180° DW on (10-10) in wurtzite-type BeO, the zigzag inversion boundary IDB*, at +2% biaxial strain across the polar axis / r²SCAN+rVV10 / avg. Be bond length, mid-domain 1.661 Å / mean Be bond length at the domain wall 1.655 Å / mean bond length of Be at the moving wall's transition state 1.648 Å